First-principles data

HSE gives a neutral v_Mo center in tetragonal La₂GeMoO₈ (I4̄) (48-atom supercell, referenced to the pure elements) (remark: doubtful: it includes the strain energy of another functional's geometry) a ΔEf of 17.93 eV.

r2SCAN+SOC predicts that a neutral N vacancy (site 2 of 4) in TaNb2N3 (P-3m1) (48-atom cell, from the pure elements) (remark: doubtful: it includes the strain energy of another functional's geometry) has a ΔEf of 3.19 eV.

r2SCAN+SOC predicts that a neutral v_Si center (next to 3 Mo, 5 Si and 2 Zr) in orthorhombic Zr₂MoSi₆ (C222) (36-atom supercell, referenced to the pure elements) (remark: doubtful: it includes the strain energy of another functional's geometry) has a ΔEf of 2.18 eV.

LDA predicts that a neutral Snᵢ center in tetragonal TiTaSn₄ (I4/mcm) (24-atom supercell, referenced to the pure elements) (remark: doubtful: it includes the strain energy of another functional's geometry) has a ΔEf of 1.18 eV.

r2SCAN+D3(BJ)-ATM predicts that a neutral v_Br center (site 1 of 2) in tetragonal Cs₂ReFBr₅ (I4mm) (36-atom supercell, referenced to the pure elements) (remark: not the ground state) has a ΔEf of 3.05 eV.

LDA gives a neutral v_Te center (site 2 of 2) in triclinic Ge₃SSeTe (P1) (36-atom supercell, referenced to the pure elements) (remark: doubtful: it includes the strain energy of another functional's geometry) a ΔEf of 2.08 eV.

PET-OMAD-S (machine-learned potential) gives a neutral Hᵢ center in rhombohedral Sr₂PtPd₃ (R3̄m) (24-atom supercell, referenced to the pure elements) a ΔEf of -0.25 eV.

HSE gives a neutral v_Te center in ullmannite-type IrBiTe (48-atom supercell, referenced to the pure elements) (remark: doubtful: it includes the strain energy of another functional's geometry) a ΔEf of 4.22 eV.

HSE predicts that a neutral Si vacancy in K2Mg2Si2O7 (P-31m) (39-atom cell, from the pure elements) (remark: doubtful: it includes the strain energy of another functional's geometry) has a ΔEf of 15.08 eV.

r2SCAN+D3(BJ)-ATM gives a neutral Ag vacancy in Ag2CuTiS4 (I-42m) (40-atom cell, from the pure elements) a ΔEf of 1.31 eV.

r2SCAN+rVV10 predicts that a neutral Ni_As center in orthorhombic Rb₂NiAs₂ (Cmcm) (30-atom supercell, referenced to the pure elements) (remark: doubtful: it includes the strain energy of another functional's geometry) has a ΔEf of 3.60 eV.

GGA-PBEsol predicts that a neutral v_Al center (next to 9 Al, 2 Ca and 1 Rh) in triclinic CaRhAl₁₁ (P1̄) (26-atom supercell, referenced to the pure elements) has a ΔEf of 0.63 eV.